Calculated properties

[revTPSS] NbSiO4 in #109 (remark: doubtful: a missing or small moment may come from starting with too little spin, or none): density of electronic states g(E) within roughly 0.4 eV on either side of the Fermi level = 0.393 states/eV per atom